Compound; Space group; System; Functional; Substitution energy [eV]
LiAlSi; F-43m; Ge substituting for Si, 1 in 16; r²SCAN; -0.3
In2Ga2As3Sb; Fmm2; Sn substituting for Sb, 1 in 4; PET-OMat-S+D3(BJ) (machine-learned potential); 0.6